First-principles data

* C in an interstitial site at the Σ5 (310)[001] symmetric tilt grain boundary of fcc Cu, GB area per C atom 0.20 nm², pulled perpendicular to the GB at 0 K with Poisson contraction suppressed, GBs spaced 12 Å apart in a 40-site bicrystal of minimum transverse size 3.6 Å, strain referred to the length L<sub>0</sub> of the pure bicrystal: r²SCAN distance between the Cu–Cu neighbours stretched most by the load at 0% strain 2.71 angstrom, radius of the largest empty sphere between nuclei at 0% strain 2.1 angstrom
* an O vacancy near the interface of monoclinic ZrO2(001) on amorphous SiO2, 0.8 Å into the monoclinic ZrO2 from interface 2, at a site bonded to 2 Zr, Fermi level at the VBM of monoclinic ZrO2, against O2 molecules: HSE06 (remark: one site in one model; a lower electronic state wasn't relaxed; not checked against measurements) E^f (q = -2) 17.06 eV
* cubic CaF<sub>2</sub> (calcium fluoride) [Fm-3m], H<sub>i</sub>-Y<sub>Ca</sub> pair, ground-state configuration in each charge state: r²SCAN (remark: not checked against measurements) lowest principal value of the force dipole tensor at defect charge q = 0 (positive when it dilates the crystal) 0.7 eV, middle principal value of the elastic dipole tensor P<sub>ij</sub> at q = 0 (positive = expands the crystal) 2.2 eV, largest principal value of the elastic dipole tensor in charge state 0 (positive for lattice expansion) 2.2 eV
* gaseous Mo(CO)5(thf), name: pentacarbonyl(tetrahydrofuran)molybdenum: G0W0@ωB97X-D3(BJ)//ωB97X-D3(BJ) (remark: not checked against measurements) binding energy of occupied level 13, counted from the highest, with levels of like energy grouped 15.2 eV, binding energy of occupied level 14, counted from the highest, with levels of like energy grouped 15.5 eV, binding energy of occupied level 15, counted from the highest, with levels of like energy grouped 15.8 eV, binding energy of occupied level 16, counted from the highest, with levels of like energy grouped 15.9 eV, binding energy of occupied level 17, counted from the highest, with levels of like energy grouped 17.6 eV, binding energy of occupied level 18, counted from the highest, with levels of like energy grouped 17.9 eV
* hexagonal gallium nitride, Li<sub>i</sub>-As<sub>N</sub> pair, q = +1: r²SCAN (remark: such values missed their lab check, which had only other elements) initial-state Ga 2p BE shift vs. the perfect crystal (avg. of 2 atoms, 1.9 Å from defect center) 0.79 eV, initial-state Ga 2p core-level shift ΔE<sub>B</sub> with respect to the perfect crystal for the atom at 2.6 Å from the defect centre 0.79 eV, initial-state Ga 2p core-level shift ΔE<sub>B</sub> with respect to the perfect crystal for the atom at 2.9 Å from the defect centre 0.71 eV, initial-state Ga 2p core-level shift ΔE<sub>B</sub> with respect to the perfect crystal for the atom at 3.0 Å from the defect centre 0.46 eV, initial-state Ga 2p core-level shift ΔE<sub>B</sub> with respect to the perfect crystal for the atom at 3.3 Å from the defect centre 0.42 eV, initial-state Ga 2p BE shift vs. the perfect crystal (avg. of 2 atoms, 3.5 Å from defect center) 0.56 eV
* hydroxylated α-Al2O3(0001), with 15.3 bridging OH per nm², C atom (bonded to 3 H and O; one of 3 alike) of intact adsorbed Al(OMe)3, coverage 0.73 per nm²: PBEsol ΔSCF on r2SCAN+rVV10 geometries (remark: not checked against measurements) core-level C 1s binding-energy shift (relative to C bonded to 3 H and O in gaseous Al(OMe)3) -1.19 eV
* Ni [Fm-3m], P trapped at a vacancy, ferromagnetic, P next to 12 Ni: RPBE (remark: rough, from a coarse k-mesh) defect relaxation volume -1.8 Å3
* clausthalite (lead selenide), Cr<sub>Pb</sub>: HSE06 (remark: this charge state isn't settled) nearest-neighbour distance d<sub>NN</sub> of Cr (neighbour: Se), charge +1 2.60 angstrom, chromium displacement from the lattice site in the +1 charge state 0.01 angstrom, nearest-neighbour distance d<sub>NN</sub> of Cr (neighbour: Se), charge 0 2.69 angstrom, chromium displacement from the lattice site in the 0 charge state 0.03 angstrom
* bare W(110) slab, surface W atom (bonded to 10 W, and to N of the adsorbate; level with the adsorbate-free surface's top heavy atom; one of 2 alike) beside the adsorbed product of the step N2H4 → NHNH2* + H* (N2H4 dissociates at a bond to H), coverage = 0.88/nm2: r2SCAN on r2SCAN+rVV10 geometries (remark: the product may have lower forms) ground-state q<sub>Bader</sub>(W) 0.26 e, W Bader charge (core-hole state, incl. hole charge) -0.32 e, full span of initial-state W 4f7/2 XPS shifts within the set of like atoms (highest − lowest) 0.08 eV
* (EtCp)2Ru/Ta(110), bare surface, associative (non-dissociative) adsorption at 0.81 nm⁻²: r2SCAN+rVV10 (remark: partly dissociated, with a bond stretched by over 18%; at best metastable, as a reacted form is lower in r2SCAN+rVV10) largest adsorption-induced change in Ru-C bond length 1.113 angstrom, largest change in C–C bond distance upon adsorption 0.140 angstrom
* reaction Ir(cyclo[CCHCHCHCH])* → Ir* + cyclo[CCHCHCHCH]* on Si-terminated IrSi(011) (axes b < a < c) precovered with 15.3 Si per nm², in-plane cell area 1.57 nm²: rev-vdW-DF2 (remark: the saddle has no imaginary mode on a rigid slab; the layer is metastable) TS Ir···C distance (bond cleavage) 3.02 angstrom, net adsorbate charge at the transition state from Bader analysis -2.36 e, ZPE(TS) − ZPE(reactant state) -0.04 eV
* reaction Sc(acac)2* → Sc(CH3C(O)CHC(CH2)O)(acac)* + H* on Sc/Si-terminated ScSi(010) (axes c < a < b), acac: acetylacetonate: rev-vdW-DF2 (remark: this method puts whole depositions too far uphill) reaction energy at infinite separation of the adsorbed species -0.40 eV
* initially bare tetragonal SrTiO3(001), SrO-ended, after replacing 0.8 O per nm² by 2 Cl each, reaction O(surface) + 2 HCl(g) → 2 Cl(surface) + H2O(g), 1.21 nm² cell: r2SCAN+rVV10 (remark: not checked against measurements) average reaction energy from zero to this coverage -3.62 eV
* otherwise clean GaAs(111)A-2×2, reaction PH3(g) + CH3* → PH2* + CH4(g) (exchange with a surface group; the molecule's H atom bonds to the surface group's C atom, and the rest of the molecule stays on the surface) at a surface Ga atom, neighbouring As site occupied by H, cell area 1.66 nm²: RPBE//r2SCAN+rVV10 (remark: not checked against measurements) E<sub>ads</sub> before reaction (negative = bound) -0.11 eV, E<sub>rxn</sub> (separated products vs. separated reactants) -0.72 eV, ΔE<sub>rxn</sub> from the separated reactants to the adsorbed products, prior to desorption -0.62 eV, desorption energy of the gaseous product -0.10 eV
* Sc(acac)3 adsorbed on Al/Sc-terminated Al3Sc(111) precovered with 4.9 CH3 per nm², 2.03 nm² cell, acac: acetylacetonate: rev-vdW-DF2 nearest surface Sc distance from adsorbate C 2.44 angstrom, nearest surface Al distance from adsorbate O 1.87 angstrom, nearest surface Al distance from adsorbate C 2.23 angstrom, nearest surface Sc distance from adsorbate O 2.32 angstrom, longest C-C bond length in the adsorbate 1.53 angstrom, d<sub>max</sub>(Sc-O) within the adsorbate 2.23 angstrom
* zircon-type hafnium silicate, F<sub>O</sub>-F<sub>O</sub> pair, charge +1, spin 1/2, about C2 symmetry, nucleus: O with 1 Si at 1.63 Å and 2 Hf at 2.19 to 2.24 Å, 1.63 Å from the atom with the most spin, mean of 2 alike: HSE06 (remark: this charge is never the stable one) ¹⁷O A-tensor eigenvalue of smallest magnitude -31.5 MHz, ¹⁷O A-tensor eigenvalue of intermediate magnitude -31.6 MHz, ¹⁷O A-tensor eigenvalue of largest magnitude -51.6 MHz, core correction A<sub>1c</sub> to the ¹⁷O Fermi-contact hyperfine coupling 4.46 MHz
* hexagonal Ru (ruthenium) [P6<sub>3</sub>/mmc], substitutional-interstitial Mn-C pair (Mn on the Ru site), supercell size: 96 sites: RPBE on rescaled r2SCAN geometries (remark: not checked against measurements; the functionals find different magnetic states; only an order of magnitude, with no vibrational entropy) log10 of the equilibrium association constant K = [XY]/([X][Y]) in dilute solution at 100 °C (pair and free-solute concentrations per host atom) 5.0, log10 of the equilibrium association constant K = [XY]/([X][Y]) in dilute solution at 400 °C (pair and free-solute concentrations per host atom) 3.1
* bixbyite yttria, Zn<sub>Y</sub>, Y site with 6 O ligands, mean bond length 2.28 Å, net spin moment 3 μB when the charge is +2 and 2 μB when it is +1, metastable geometry at charge +1: HSE06 (remark: the same atoms are lower as another defect; the spin is unsure) mass-weighted displacement ΔQ between charge states +2 and +1 4.19 amu^½ Å, maximum atomic displacement between charge states +2 and +1 0.37 angstrom
* wurtzite AlN [P63mc], Ti on Al's site next to interstitial H, charge -1, spin 1/2, about Cs symmetry, nucleus: N with 3 Al at 1.85 to 1.87 Å and 1 Ti at 2.09 Å, 2.09 Å from the atom with the most spin: HSE06 ¹⁴N isotropic hyperfine coupling constant -2.66 MHz, ¹⁴N anisotropic hyperfine constant b (A∥ = a + 2b) 1.02 MHz, quadrupolar coupling constant C<sub>Q</sub> for nitrogen-14 0.62 MHz, quadrupolar asymmetry parameter η<sub>Q</sub> 0.24, site spin magnetisation (Voronoi-cell integration) 0.020 electrons, s-orbital spin population in the atom's PAW sphere -0.001 electrons
* GeS<sub>2</sub> in non-crystalline form, one Kr atom: r2SCAN+rVV10 (remark: not checked against measurements; a learned potential made the glass; in some cells what the saddle joins is unconfirmed, or the barrier is only a lower bound for its path) median permeation barrier over 5 cells (highest point on the lowest-barrier path through the glass, relative to the free gas) 0.67 eV, zero-point-corrected permeation barrier (maximum along the most favorable pathway through the glass, referenced to the isolated gas-phase species, median of 5 simulation cells) 0.68 eV, activation energy for diffusion, from the most stable site to the top of the easiest path through the glass (median of 5 cells) 0.99 eV, E<sub>top</sub> − E<sub>site</sub> for diffusion, ZPE included (highest point of the easiest path through the glass above the lowest-energy site, 5-cell median) 1.00 eV
* free-standing ZrO<sub>2</sub> slab (parent phase: polar orthorhombic Pca21, orientation: (001), cation layers: 6), c-axis polarization, (1×2) surface cell, passivated with 2 OH⁻ at the positive polar face and 2 H⁺ at the negative polar face, 1 Ta on Zr sites plus 1 N on O sites in a 53 Å² cell, dopants mid-film: LDA on r2SCAN+rVV10 geometries (remark: not checked against measurements) solution energy, taking up monoclinic TaON and giving off monoclinic ZrO<sub>2</sub> 0.552 eV per Ta
* a-GaZnO (Ga:Zn = 1:2), O atom (neighbours Ga at 1.85 Å (which has 4 O), Ga at 1.91 Å (3 O), Zn at 1.94 Å (4 O); 3.21 Å from the defect) at an O vacancy (charge 0; the missing O was bonded to 3 Ga; nearest metals Ga at 1.4 Å, Ga at 1.7 Å, Ga at 2.4 Å, Zn at 3.4 Å and Zn at 3.7 Å): HSE06 on r2SCAN geometries (remark: such values missed their lab check; a learned potential made the glass; includes a lasting rearrangement of the glass) ¹⁷O C_Q 5.94 MHz, η<sub>Q</sub> 0.64
* hexagonal NbN (niobium nitride) [P-6m2], Sn diffusion by exchange with a vacancy, replacing nitrogen, with a nitrogen-site vacancy as its partner: r²SCAN Q<sub>B</sub>(Sn, TS) from Bader charge analysis -0.20 e, local magnetic moment on Sn in the transition state 0.02 μ_B, transition-state relaxation volume 22.6 Å3, shortest Sn-N interatomic distance at the saddle point 2.20 angstrom, shortest Sn-Nb interatomic distance at the saddle point 2.41 angstrom
* CH<sub>2</sub> adsorbed on the Mo(110) surface at an ethylbenzene precoverage of 1.7 nm⁻², 1.75 nm² cell, PhEt: ethylbenzene: rev-vdW-DF2 (remark: the search may have missed a lower arrangement of the layer) Bader net charge Q<sub>ads</sub> -0.85 e, Δφ on adsorption -0.05 eV, ω<sub>max</sub> of the adsorbate (harmonic) 2921 1/cm
* cubic AlMo<sub>3</sub> [Pm-3n], Cr<sub>Al</sub>, chemical-potential range limited by precipitation of the pure elements or by vacancies forming spontaneously, without other compounds as competing phases: RPBE on r2SCAN geometries (remark: not checked against measurements) dissolution energy of Cr from bulk Cr (Mo-rich) 0.77 eV, dissolution energy of Cr from bulk Cr (Al-rich) 1.69 eV
* gaseous CoCp(C4H6), name: (butadiene)(cyclopentadienyl)cobalt: binary-encounter-Bethe (BEB) theory on Hartree-Fock orbitals with an ωB97M-V threshold (remark: not checked against measurements; its ionization threshold is unsure) electron-impact ionisation rate coefficient for Maxwellian electrons at kT = 2 eV 1.5e-15 m³/s, electron-impact ionisation rate coefficient for Maxwellian electrons at kT = 3 eV 8e-15 m³/s, electron-impact ionisation rate coefficient for Maxwellian electrons at kT = 5 eV 3.9e-14 m³/s, electron-impact ionisation rate coefficient for Maxwellian electrons at kT = 10 eV 1.7e-13 m³/s
* the gas-phase silylation GeH4 + SiHCl3 → GeH3SiCl3 + H2: PBE0-D3(BJ)//ωB97X-D3(BJ) (remark: not checked against measurements) enthalpic barrier at 298 K from infinitely separated reactants along the singlet reaction path 249.1 kJ/mol
* am-InGaZnO<sub>4</sub>, O atom (bonded to 2 In and 2 Zn; 3.68 Å from the defect) at an O vacancy with one H 3.5 Å away (charge -1; as H on metal; the missing O was bonded to 3 In and 1 Zn; the metals nearest to the vacant site are Zn at 1.5 Å, Zn at 1.7 Å, Zn at 1.8 Å, Zn at 2.4 Å and Zn at 3.2 Å): r²SCAN (remark: such values missed their lab check; a learned potential made the glass; metals trap two of the electrons, and in HSE06 such forms are almost never as stable as charge +1; includes a lasting rearrangement of the glass) ¹⁷O C_Q 2.72 MHz, η<sub>Q</sub> 0.83
* fluorinated m-HfO<sub>2</sub>(-111), F areal density 18.3 × 10¹⁴ cm⁻², etch step *HfF4 + HF(g) → *HfF4-F + H (on 1 O) (HF splitting its H-F bond), bonded neighbors of one Hf in the initial state: O (1.96, 1.98, 2.22 Å), F (2.01, 2.05, 2.14, 2.34 Å), lateral cell area 1.31 nm²: r2SCAN+rVV10 (remark: the surface is metastable, as it has a lower form) bond length of the newly formed Hf–F bond in the product state 1.96 angstrom
* amorphous Ga-Zn oxide (Ga:Zn = 1:1), O atom (bonded to 2 Ga and 1 Zn; 3.90 Å from the defect) at interstitial H (charge +1; as a hydroxyl; nearest metals Ga at 2.4 Å, Ga at 2.5 Å, Zn at 2.8 Å, Zn at 2.8 Å and Ga at 3.0 Å): HSE06 on r2SCAN geometries (remark: such values missed their lab check; a learned potential made the glass) ¹⁷O C_Q 4.26 MHz
* monolayer WSe2, etch step Cl2(g) → Cl (held as an anion, near the surface but with no covalent bond to it) + Cl (on 1 Se) (Cl2 breaking its Cl-Cl bond), simulation cell of 1.51 nm²: r2SCAN+rVV10 (remark: not checked against measurements) adsorption energy E<sub>ads</sub> before reaction (negative = exothermic) -0.28 eV, reaction energy from separated reactants to product 0.69 eV
* bare Pt(111) slab, C atom (in C11H10Co2O5; bonded to O and Co, and to Pt of the surface; one of 3 alike) of the adsorbed product of the step CCTBA → CO* + C11H10Co2O5* (CCTBA dissociates at its Co-C bond), coverage = 0.94/nm2: PBEsol ΔSCF on r2SCAN+rVV10 geometries (remark: not checked against measurements; the program warned about the relaxation's electronic state; the product may have lower forms) core-level C 1s binding-energy shift (relative to C bonded to O and Co in gaseous CCTBA, a mean over 6 such atoms, after adding the adsorbate-free surface's work function) -1.54 eV